Calculated properties

Crystal  Case  Method  Remark  Initial-state O 1s BE shift (avg. over O within 4 Å of the defect vs. same atoms without it, avg. of 23 sites) [eV]  Initial-state chemical shift of the O 1s binding energy (average for neighbouring O atoms up to 4 Å from the defect, relative to their own defect-free values, lower end of the range over 23 sites) [eV]  Initial-state O 1s core-level shift (CLS) in binding energy, averaged over O within a 4 Å radius of the defect versus the same atoms in the pristine host, highest among 23 defect sites [eV]
low-density amorphous InGaZnO₄ (4.75 g/cm³)  O vacancy holding one H (charge +1)  r2SCAN  not checked against measurements; a learned potential made the glass; without the cell's charged background, about 0.2 eV higher per unit of positive charge; with the core hole its sign may differ; some sites include a lasting rearrangement of the glass  0.18  -0.10  0.38